{"formula": "AlRu", "sg": "Pm-3m, cubic", "case": "C_i-O_i defect pair, CsCl structure type, 108 lattice sites, pair separation 3.66 Å, no common host nearest neighbours, C with 2 Al and 4 Ru nearest neighbours, O with 2 Al and 2 Ru", "xc": "PBEsol on rescaled r²SCAN geometries", "remark": "not checked against measurements", "binding energy Eb (positive values indicate an attractive interaction) [eV]": -0.119}
{"formula": "one Cr atom on free-standing pristine monolayer h-BN, at 2% biaxial tension", "xc": "r²SCAN+rVV10", "remark": "this method missed its lab check", "E_sheet + E_free atom − E_sheet+atom at the most stable site [eV]": 0.28, "energy at the top of the pass-through barrier, relative to the atom far from the sheet [eV]": 5.31, "energy at the most stable site relative to bulk Cr [eV]": 3.47, "transition-state energy of through-layer migration, bulk chromium as reference [eV]": 9.06}
{"formula": "Cu", "sg": "Fm-3m, cubic", "case": "Ta_Cu–F_Cu defect pair, 108-site supercell, 4.18 Å apart on lattice sites 3.57 Å apart, no shared host neighbours", "xc": "PBEsol on rescaled r²SCAN geometries", "remark": "the same calculation in r2SCAN missed its lab check on indium's pairs in Cu and Ag; the interaction reaches far, so further shells and periodic images may matter", "binding energy Eb (positive values indicate an attractive interaction) [eV]": -0.051}
{"formula": "Mo", "sg": "Im-3m, cubic", "case": "Ti_Mo–P_Mo defect pair, 108-site cell, d_pair = 3.03 Å, site-to-site distance 3.15 Å, 4 host neighbors in common", "xc": "PBEsol on rescaled r²SCAN geometries", "remark": "the same calculation in r2SCAN missed its lab check on indium's pairs in Cu and Ag", "binding energy Eb (positive values indicate an attractive interaction) [eV]": 0.019}
{"formula": "Ir", "sg": "Fm-3m, cubic", "case": "Ru-O complex (substitutional Ru and off-center substitutional O on two Ir sites), supercell, N_sites = 108", "xc": "PBEsol on rescaled r²SCAN geometries", "remark": "the same calculation in r2SCAN missed its lab check on indium's pairs in Cu and Ag; may include binding to the vacancy beside O", "E_bind for the most energetically favourable geometry found (positive if bound) [eV]": 0.238}
{"formula": "Al", "sg": "Fm-3m", "case": "Ti-P pair (Ti on Al's site and P on Al's site), 108-site supercell, 4.18 Å apart, on lattice sites 3.99 Å apart, sharing 4 host neighbours", "xc": "PBEsol on rescaled r²SCAN geometries", "remark": "the same calculation in r2SCAN missed its lab check on indium's pairs in Cu and Ag", "binding energy Eb (positive values indicate an attractive interaction) [eV]": 0.123}
{"formula": "one Nb atom on free-standing monolayer 1H-MoS2 with Nb in place of one Mo", "xc": "rev-vdW-DF2 on r²SCAN+rVV10 geometries", "remark": "the same calculation in r2SCAN+rVV10 missed its lab check; a lower state that displaces an atom of the sheet isn't counted", "E_sheet + E_free atom − E_sheet+atom at the most stable site [eV]": 4.17, "most favourable site energy, adatom on the perfect sheet taken as zero [eV]": -1.20}
{"formula": "Co", "sg": "Fm-3m, cubic", "case": "pair of substitutional copper (replacing cobalt) and interstitial oxygen atoms, supercell of 108 sites, pair distance 3.05 Å, 3 shared host neighbours, O with 6 neighbouring Co", "xc": "PBEsol on rescaled r²SCAN geometries", "remark": "not checked against measurements", "binding energy Eb (positive values indicate an attractive interaction) [eV]": 0.066}
{"formula": "Al₂Cu", "sg": "I4/mcm, tetragonal", "case": "O_i-S_i defect pair, 96-site supercell of the θ phase, d(O–S) = 2.84 Å, 2 host atoms adjacent to both, CN(O–Al) = 4, CN(S–Al) = 4", "xc": "PBEsol on rescaled r²SCAN geometries", "remark": "not checked against measurements; the lone S has another site of nearly the same energy; may not be converged with the k-mesh", "binding energy Eb (positive values indicate an attractive interaction) [eV]": 0.082}
{"formula": "single Zr atom on free-standing ML 1T-PtSe₂ with a top-bottom Se vacancy pair at the shortest possible separation", "xc": "RPBE on r²SCAN+rVV10 geometries", "remark": "the same calculation in r2SCAN+rVV10 missed its lab check; at its deepest site the atom has taken the place of one Pt, which it pushed off; a lower state that displaces an atom of the sheet isn't counted", "E_sheet + E_free atom − E_sheet+atom at the most stable site [eV]": 7.33, "most favourable site energy, adatom on the perfect sheet taken as zero [eV]": -4.04}
{"formula": "Ru", "sg": "P63/mmc", "case": "C-F pair (interstitial C and F off-centre on a vacant Ru site), 96-site supercell", "xc": "PBEsol on rescaled r²SCAN geometries", "remark": "not checked against measurements; may include binding to the vacancy beside F; the interaction reaches far, so further shells and periodic images may matter", "E_bind for the most energetically favourable geometry found (positive if bound) [eV]": 0.859}
{"formula": "single Ca atom on free-standing ML 1T-HfS₂ with a top-bottom S vacancy pair at the shortest possible separation", "xc": "RPBE on r²SCAN+rVV10 geometries", "remark": "the same calculation in r2SCAN+rVV10 missed its lab check", "E_sheet + E_free atom − E_sheet+atom at the most stable site [eV]": 2.57, "energy at the top of the pass-through barrier, relative to the atom far from the sheet [eV]": -0.68, "most favourable site energy, adatom on the perfect sheet taken as zero [eV]": 0.41, "relative energy of the pass-through transition state (zero: adatom on pristine sheet) [eV]": 2.29}
{"formula": "Nb", "sg": "Im-3m, cubic", "case": "H_i-O_i defect pair, supercell, N_sites = 108", "xc": "RPBE on rescaled r²SCAN geometries", "remark": "not checked against measurements", "E_bind for the most energetically favourable geometry found (positive if bound) [eV]": 0.053}
{"formula": "one Re atom on free-standing monolayer 1H-MoS2 with Re in place of one Mo", "xc": "RPBE on r²SCAN+rVV10 geometries", "remark": "the same calculation in r2SCAN+rVV10 missed its lab check; a lower state that displaces an atom of the sheet isn't counted", "E_sheet + E_free atom − E_sheet+atom at the most stable site [eV]": 3.14, "most favourable site energy, adatom on the perfect sheet taken as zero [eV]": -2.16}
{"formula": "one F atom on free-standing graphene with a divacancy whose 4 rim atoms each carry one H", "xc": "rev-vdW-DF2 on r²SCAN+rVV10 geometries", "remark": "barely checked against measurements", "atomic binding energy at the strongest binding site (free-atom reference, exothermic positive) [eV]": 2.79, "deepest-site energy with respect to half a F₂ molecule [eV]": -1.61, "energy of the most stable site referenced to the pristine-sheet adatom [eV]": -0.90}